DFT results

1. TiSi₂O₆ (#21), at 3 GPa: RPBE theoretical minimum vertical band gap 4.284 eV
2. InAlO3 (Cm), +0.8% biaxial strain in the (010) plane: HSE06@PBE theoretical minimum vertical band gap 3.643 eV
3. AlBN₂ (#156): GGA-PBEsol theoretical minimum vertical band gap 5.006 eV
4. GaInSc₂O₆ (#187): GGA-PBE theoretical minimum vertical band gap 2.426 eV